Calculated properties

Calculations on CaSnSe2 [R-3m] with HSE06 yield an enthalpy of formation of -1.26 eV atom⁻¹.
Calculations on TlNi2Se3 [R-3m] with r²SCAN, of the electrons alone, at long wavelengths yield a birefringence of 0.810 and a n of 4.670.
With r²SCAN, we obtain for LiBC [P63/mmc] a calculated density of 2.17 g/cm3, an E_compound − E_competing phases of -87 meV per atom and a cohesive energy Ec of 5.58 eV atom⁻¹.
Calculations on tetragonal RbSCN [P4/nmm] with r²SCAN+rVV10 yield an average volume per atom of 23.8 Å3/atom.